First-principles data

Calculations on a 2D form of WMoSe3Te (Pmn21, #31) (1L nanosheet) with HSE06@PBE (remark: doubtful) yield an E_vac − E_CBM of 3.5 eV.
Calculations on a (11-20)-oriented surface of MgZnO2 (P-6m2, #187) (5.3 Å thick film) with HSE06@PBE yield an E_vac − E_CBM of 3.4 eV.
Calculations on a 2D form of HfZrS4 (P2/m, #10) (1L nanosheet) with SCAN yield an E_vac − E_CBM of 5.3 eV.
With PBEsol, we obtain for a (110)-oriented surface of Sb2AsS2 (C2/m, #12) (14.7 Å thick film) an E_vac − E_CBM of 4.8 eV.
Calculations on a (100)-oriented surface of InAlO3 (C2/m, #12) (18.9 Å thick film) with PBE yield an E_vac − E_CBM of 4.0 eV.
As measured, AgCl (Fm-3m) has an electron affinity of 3 eV. With PBE0@PBE, we obtain for a (001)-oriented surface of chlorargyrite (AgCl) (22.2 Å thick film) an E_vac − E_CBM of 3.8 eV.
Calculations on a (110)-oriented surface of zinc-blende AlP (11.7 Å thick film) with PBE yield an E_vac − E_CBM of 4.4 eV.
Calculations on a 2D form of α-MgCl2 (R-3m, #166) (2-layer-thick film) with HSE06@PBE yield an E_vac − E_CBM of 1.9 eV.
With PBE, we obtain for a sheet of BiSbTe2Se an E_vac − E_CBM of 4.6 eV.
With PBE, we obtain for a slab model of the (010) surface of CaF2 (approximately 8 Å thick, with Br on the outermost F sites) an E_vac − E_CBM of 3.5 eV.
With PBEsol, we obtain for the (11-20) surface of Ba2OS (R-3m) (6.2 Å film) an E_vac − E_CBM of 2.0 eV.
With PBE, we obtain for a slab model of the (100) surface of GaAlN2 (~10 Å slab cut parallel to the {11-20} planes of the hexagonal parent structure) an E_vac − E_CBM of 3.5 eV.